Calculated properties

Calculations on MgP2 [Pna2_1] (temp. 600 K) with r²SCAN yield a frequency below which heat is carried in 100 nm grains (50%) of 74 cm-1 and a frequency below which heat is carried in 100 nm grains (90%) of 189 cm-1.
With r2SCAN+U, we obtain for Ti2MnSbO8 [Cmmm] (temp. 300 K) a frequency below which heat is carried in 100 nm grains (50%) of 135 cm-1 and a frequency below which heat is carried in 100 nm grains (90%) of 305 cm-1.
Calculations on BaCa2As2 [P-3m1] (at 300 K) with r2SCAN+rVV10 yield a frequency below which heat is carried in 100 nm grains (50%) of 60 cm-1 and a frequency below which heat is carried in 100 nm grains (90%) of 125 cm-1.
Calculations on OsNd2NaO6 [P2_1/c] (temp. 300 K) with r²SCAN yield a frequency below which heat is carried in 100 nm grains (50%) of 58 cm-1 and a frequency below which heat is carried in 100 nm grains (90%) of 168 cm-1.